At the r²SCAN level, the (101) surface of MgCu2Si2 (I4/mmm) shows a γ_surf of 1.1 J m-2.